Simulation summary

r2SCAN shifted to the HSE06 gap + SOC predicts that tungsten(IV) telluride (WTe2) (space group No. 160) has a calculated E_onset − E_g of 0.06 eV, a lowest photon energy with direct absorption coefficient α_dir ≥ 10 μm⁻¹ of 1.67 eV, a direct-transition absorption coefficient α(589 nm) of 19 per μm and a theoretical maximum power conversion efficiency of a 0.5 μm thick solar cell from direct absorption of 31.0 %. DFT-r2SCAN gives U2W2C3 (space group No. 12) a n(U 6d) per atom summed over filled states of 2.7, a n(U 5f) per atom summed over filled states of 2.8, an occupied U 5f band center relative to the Fermi level of -0.92 eV, a n(W 5d) per atom summed over filled states of 4.6, an occupied W 5d band center relative to the Fermi level of -3.34 eV and a n(C 2p) per atom summed over filled states of 3.0. DFT-r2SCAN gives TbCo2Si2 (space group I4/mmm) a formation energy from the elements of -0.8 eV/atom. r2SCAN+U+rVV10 gives RbNaCuBr4 (space group No. 2) an absolute value of eQV_zz/h at the sodium nucleus of 0.983 MHz, a highest Na NQR frequency of 0.546 MHz, a principal component of the electric field gradient at the copper site of -12.3 ×10²¹ V/m², a Cu quadrupolar asymmetry parameter η_Q of 0.33, an absolute value of eQV_zz/h at the copper nucleus of 65.3 MHz and a highest Cu NQR frequency of 33.2 MHz. DFT-HSE06 predicts that Cs2Al2As2O7 (space group Imm2) has a calculated band gap E_g of 4.8 eV. DFT-r2SCAN predicts that Ca2Ir2In3Ga (space group Cm) has a bandwidth of hyperbolic dispersion of 0.00 eV and an interband ε_2 averaged over 800–2500 nm of 27. DFT-r2SCAN predicts that MgPd2Sb (space group Fm-3m) has an optical absorption per unit volume of a small spherical particle in water between 400 and 700 nm of 15 μm²/μm³ and an optical absorption per unit volume of a small spherical particle in water between 700 and 1350 nm of 11 μm²/μm³. r2SCAN shifted to the HSE06 gap gives Hf2FePdBi2 (space group No. 122) a static refractive index n(0) of 4.36, a high-frequency dielectric constant of 19.0, a n(589 nm) of 5.95, a long-wavelength Δn of 0.006, a double refraction for 589 nm light of 0.258 and a lowest photon energy with direct absorption coefficient α_dir ≥ 1 μm⁻¹ of 1.20 eV.